crystal  case  functional  remark  result
the reaction MoO2F2* → MoO2F* + F* on Mo(110)  -  rev-vdW-DF2  this method puts whole depositions too far uphill  reaction energy (each species adsorbed separately) -0.27 eV
gaseous ZnEtBr  name: bromo(ethyl)zinc  PBE0-D3(BJ)//ωB97X-D3(BJ)  not checked against measurements  adiabatic ionization energy 9.24 eV; adiabatic electron affinity 0.33 eV; anion vertical detachment energy 1.33 eV
Al(CH₃)₃I on Al-terminated γ-TiAl(110)  -  RPBE//rev-vdW-DF2  the same calculation in rev-vdW-DF2 missed its lab check  formation energy (against Al(s), CH4(g), HI(g) and H2(g)) 0.88 eV
reaction MoOBr₄(g) + e⁻ → MoBr₄⁻(g) + O(g)  -  ωB97M-V//ωB97X-D3(BJ)  not checked against measurements; unsure, as CCSD(T) disagrees  thermochemical threshold energy at 0 K 1.18 eV
gaseous ReMe  name: methylrhenium  ωB97M-V//ωB97X-D3(BJ)  -  change in the cation's energy on relaxing from the neutral's geometry 0.00 eV; change in the anion's energy on relaxing from the neutral's geometry -0.11 eV
unsupported 6-cation-layer (100) slab cleaved from ferroelectric o-ZrO₂ (Pca21)  polar axis c, 1×2 cell, bare, doped with 1 Si for Zr per 51 Å² cell, dopants in the middle layers  PBEsol on r2SCAN+rVV10 geometries  not checked against measurements; includes the doped film's leaving its phase  solution energy (taking up α-cristobalite and giving off monoclinic ZrO2) 0.211 eV per Si; magnitude of the change on doping in the vacuum-level step 0.03 eV
MnCl2(10-14)  reaction Mn* + Cl* + CH4(g) → Mn(CH3)* + HCl(g) at a top Mn atom (originally bonded to 5 Cl), 1.58 nm² cell  HSE06-D3(BJ)//r2SCAN+rVV10  not checked against measurements  reaction energy of the ligand's uptake 2.68 eV
interstitial O in amorphous In-Zn oxide (In:Zn = 1:3)  charge -1, with O bonded to Zn at 1.96 Å, Zn at 1.98 Å, In at 2.19 Å  r2SCAN  a learned potential made the glass  Bader charge of that O -0.94 e
SiCl₄ on clean GaAs(110)  coverage 0.74 per nm², intact  RPA@PBEsol//r2SCAN+rVV10  not checked against measurements; at best metastable, as a reacted form is lower in r2SCAN+rVV10  adsorption energy (negative if bound) -0.37 eV
N on Se's site in free-standing monolayer GeSe (puckered)  -  r2SCAN+rVV10  not checked against measurements  formation energy when neutral (from N2 gas and solid Se) 1.76 eV
unsupported 6-cation-layer (001) slab cleaved from ferroelectric o-ZrO₂ (Pca21)  polar axis c, with 2 × (O replaced by NH) on each face per 27 Å² cell, faces named by its polarization as cut  r2SCAN+rVV10  not checked against measurements; the film left that phase as it relaxed, and what it became depends on the search  mean bond length in cation layer 1 (counted from the polarization's positive face) 2.093 Å; mean bond length in cation layer 2 (counted from the polarization's positive face) 2.160 Å; mean bond length in cation layer 3 (counted from the polarization's positive face) 2.157 Å; mean bond length in cation layer 4 (counted from the polarization's positive face) 2.157 Å; mean bond length in cation layer 5 (counted from the polarization's positive face) 2.160 Å; mean bond length in cation layer 6 (counted from the polarization's positive face) 2.093 Å
a-In-Zn-O (cation ratio In:Zn = 1:1)  Zn atom (neighbours O at 1.91, 1.96, 1.97 and 2.04 Å; nearest metal In at 2.91 Å; 3.96 Å from the defect) at interstitial H (charge +1; as a hydroxyl; nearest metals In at 2.3 Å, Zn at 2.5 Å, In at 2.6 Å, In at 2.6 Å and In at 2.9 Å)  HSE06 ΔSCF on r2SCAN geometries  not checked against measurements; a learned potential made the glass; without the cell's charged background, about 0.2 eV higher per unit of positive charge  core-level Zn 2p binding-energy shift (relative to its element's mean in the defect-free film) 0.07 eV